DFT results

Pu2C3-type dilanthanum tricarbide was studied in r²SCAN, where its formation energy equals -0.3 eV/atom. Si2S in #194 was studied in HSE06+D3, where its formation energy equals 0.1 eV/atom. Ti6CoIr in #200 was studied in r²SCAN, where its formation energy equals -0.3 eV/atom. La8As2O8Se in #12 was studied in r2SCAN+rVV10, where its formation energy equals -3.2 eV/atom. Within r2SCAN+U+rVV10, LiCuO2 in P21/c is found to have a formation energy of -1.3 eV/atom. Within r²SCAN, Hf8C5 in #166 is found to have a formation energy of -0.9 eV/atom. K2Na5F in #164 was studied in r²SCAN, where its formation energy equals -0.7 eV/atom. CrSiS3 in #2 was studied in r2SCAN+rVV10, where its formation energy equals -0.7 eV/atom. Rb2Sn4TeI8 in I4/m was studied in HSEsol, where its formation energy equals -0.8 eV/atom. MgGe in #123 was studied in r²SCAN, where its formation energy equals 0.0 eV/atom. K2HoF5 in #62 was studied in r2SCAN0, where its formation energy equals -3.9 eV/atom. ThNiCuSi2 in #119 was studied in GGA-PBEsol, where its formation energy equals -0.8 eV/atom. Within r²SCAN, MnFeNi2B4 in #25 is found to have a formation energy of -0.3 eV/atom. MgZrSb in #62 was studied in r²SCAN, where its formation energy equals -0.4 eV/atom. Within r²SCAN, Zn2WMo2O8 in #36 is found to have a formation energy of -2.0 eV/atom. Within LDA, strontium molybdenum trioxide in #221 is found to have a formation energy of -2.8 eV/atom. Experimentally, it has a formation enthalpy of -306 kcal/mol (298 K). Within r2SCAN+rVV10, diarsenic pentaselenide in #9 is found to have a formation energy of 0.0 eV/atom. Within GGA-PBEsol, NaCl-type dysprosium monoarsenide is found to have a formation energy of -1.6 eV/atom. As measured, DyAs (Fm-3m) has a formation enthalpy of -78.1 kcal/mol (NaCl structure). Within r2SCAN+rVV10, LiAuIn2 in #225 is found to have a formation energy of -0.3 eV/atom. KGaTe2 in #15 was studied in vdW-DF-cx, where its formation energy equals -0.7 eV/atom. Within r2SCAN+rVV10, MgZn2As2 in #142 is found to have a formation energy of -0.4 eV/atom. BaMg3Zn2 in P6/mmm was studied in r²SCAN, where its formation energy equals -0.1 eV/atom. Within r²SCAN, SrPtBi in F-43m is found to have a formation energy of -0.7 eV/atom. TiTaVC3 in #156 was studied in r²SCAN, where its formation energy equals -0.7 eV/atom. Mg2VWO6 in #1 was studied in r2SCAN+U, where its formation energy equals -2.6 eV/atom. Within HSEsol, Cs2SnI2Cl4 in #139 is found to have a formation energy of -1.4 eV/atom. Within r²SCAN, TlZn3O4 in #121 is found to have a formation energy of -1.3 eV/atom. K4Pd in #63 was studied in r2SCAN+rVV10, where its formation energy equals 0.1 eV/atom. K2Mg4Bi2TeSe in P21 was studied in r2SCAN+rVV10, where its formation energy equals -0.9 eV/atom. Cu3Zn2Ga in #51 was studied in r²SCAN, where its formation energy equals -0.1 eV/atom. ThWO5 in #2 was studied in r2SCANh, where its formation energy equals -3.1 eV/atom. CaMg4PdAl in #63 was studied in r²SCAN, where its formation energy equals -0.3 eV/atom.